HSE06 hybrid DFT gives an isolated sheet of FeTe (remark: doubtful: this k-mesh is coarse for a metal) a workfunction of 4.97 eV.
DFT (PBEsol) predicts that an isolated sheet of VSe$_2$ has a workfunction of 5.07 eV.
WC gives a sheet of TiCl3 a workfunction of 5.13 eV.
r2SCAN meta-GGA predicts that a two-dimensional structure of SnBaSe2Te (remark: doubtful) has a workfunction of 5.63 eV.
r2SCAN meta-GGA predicts that a sheet of TaNbMo2Se8 (+1.5% uniaxial strain in its plane, at right angles to a shortest lattice vector) has a workfunction of 5.65 eV.
revPBE gives an isolated sheet of SrHfTe$_6$ (remark: doubtful) a workfunction of 4.90 eV.
DFT (PBE) predicts that an isolated sheet of NbSSe (ε$_{biax}$ = +1% in plane) (remark: doubtful) has a workfunction of 5.88 eV.
DFT-LDA gives an isolated sheet of YZrCl$_2$ (ε$_{biax}$ = +2.4% in plane) (remark: doubtful) a workfunction of 5.05 eV.
DFT (PBE) gives an isolated sheet of VMoSe$_4$ a workfunction of 5.43 eV.
DFT (PBEsol) predicts that an isolated sheet of HfTiSe$_{10}$ has a workfunction of 4.71 eV.
r²SCAN+rVV10 gives an isolated sheet of TiSnS$_3$Se a workfunction of 5.99 eV.
DFT-LDA predicts that an isolated sheet of C (-1% in-plane uniaxial strain perpendicular to the shortest lattice vector) has a workfunction of 4.46 eV.
PW91 gives an isolated sheet of HfTe$_2$ a workfunction of 4.81 eV.
DFT (PBEsol) gives a sheet of TiZrS2Se2 a workfunction of 5.57 eV.
DFT (PBEsol) gives an isolated sheet of Hf$_4$SeS$_3$Te$_4$ (remark: doubtful) a workfunction of 4.73 eV.
optB88-vdW predicts that an isolated sheet of AlGaMgS$_4$ (remark: doubtful) has a workfunction of 7.73 eV.